Computed values

Compound & Symmetry & Theory & Lowest optical-branch frequency at the BZ center (negative for an imaginary mode) [cm-1] \\
\hline
TaNbN2 & Imm2 & PBEsol & 196.4 \\
In$_{3}$LiP$_{4}$Sr & P-43m, #215 & MACE-MPA-0 (machine-learned potential) & 51.31 \\
CoGeHfSi & Pm, #6 & MACE-MPA-0 (machine-learned potential) & 69.12 \\
CdSnTe$_{2}$ & R-3m, #166 & PBE & 39.89 \\